Simulation summary

intermetallic MgNiRh2 (space group I-4m2) / r2SCAN meta-GGA / real permittivity ε′ at 633 nm -7.2 / imaginary part of the dielectric function at 633 nm 32
nickel titanium germanide (Ni2TiGe) (space group P63/mmc) / r2SCAN meta-GGA / real permittivity ε′ at 633 nm 19 / imaginary part of the dielectric function at 633 nm 22
intermetallic CaNi2Cu4 (space group I4/mmm) / r2SCAN meta-GGA / real permittivity ε′ at 633 nm -4.3 / imaginary part of the dielectric function at 633 nm 18
niobium nitride (Nb2N3) (space group Pnma) / r2SCAN meta-GGA / real permittivity ε′ at 633 nm 14 / imaginary part of the dielectric function at 633 nm 8.5
intermetallic SrPdAl9 (space group P63/mmc) / r2SCAN meta-GGA / real permittivity ε′ at 633 nm -14 / imaginary part of the dielectric function at 633 nm 36
intermetallic Ba2Ir3CuSn4 (space group P-4m2) / r2SCAN meta-GGA / real permittivity ε′ at 633 nm -3.8 / imaginary part of the dielectric function at 633 nm 15
nickel palladium selenide (NiPd2Se6) (space group C2/m) / r²SCAN+rVV10 / real permittivity ε′ at 633 nm 3.6 / imaginary part of the dielectric function at 633 nm 24
intermetallic W2Zn9Ga3 (space group P-3m1) / r2SCAN meta-GGA / real permittivity ε′ at 633 nm 9.4 / imaginary part of the dielectric function at 633 nm 11
intermetallic Ca5AgGa4 (space group P4/mmm) / r2SCAN meta-GGA / real permittivity ε′ at 633 nm -11 / imaginary part of the dielectric function at 633 nm 9.4
intermetallic Sr6PtAu5 (space group Cmmm) / r2SCAN meta-GGA / real permittivity ε′ at 633 nm 0.25 / imaginary part of the dielectric function at 633 nm 5.1
intermetallic EuPt4In (space group F-43m) / r2SCAN meta-GGA / real permittivity ε′ at 633 nm 6.3 / imaginary part of the dielectric function at 633 nm 25
intermetallic MgAu2In (space group Pmmn) / r2SCAN meta-GGA / real permittivity ε′ at 633 nm -26 / imaginary part of the dielectric function at 633 nm 25
intermetallic Sc3TiRh4 (space group P4/mmm) / r2SCAN meta-GGA / real permittivity ε′ at 633 nm -2.3 / imaginary part of the dielectric function at 633 nm 12
intermetallic Ag2Au4Ga (space group Cmmm) / r2SCAN meta-GGA / real permittivity ε′ at 633 nm -9.9 / imaginary part of the dielectric function at 633 nm 10
intermetallic BaAgSn2 (space group Cmcm) / r2SCAN meta-GGA / real permittivity ε′ at 633 nm 2.9 / imaginary part of the dielectric function at 633 nm 14
RhAsO4 (space group Cmmm) / r2SCAN meta-GGA / real permittivity ε′ at 633 nm 8.1 / imaginary part of the dielectric function at 633 nm 0.70